First-principles data

With HSE, we obtain for In on Ge's site next to S on Ge's site in diamond-cubic Ge (Fd-3m) (at the measured lattice, charge 0, spin 1/2, about C3v symmetry, nucleus: Ge with 4 Ge at 2.45 Å, 6.1 Å from the atom with the most spin, mean of 6 alike) (remark: the cell is far too small for this state; sensitive to the k-mesh; the isotropic part lacks core polarization) an isotropic ⁷³Ge hyperfine coupling a of -17.5 MHz and an axial ⁷³Ge hyperfine coupling b (A∥ = a + 2b) of -0.44 MHz.